DFT results

When Nb substituting for Ta in A15 Ta3Au (Pm-3n) (1 in 24) is calculated with HSE06 (remark: doubtful: it includes the strain energy of another functional's geometry), the substitution energy is -0.1 eV.
When the Cr-Fe compound Cr₄Fe (C2/m, No. 12) is calculated with PBEsol, the formation energy is 0.1 eV/atom.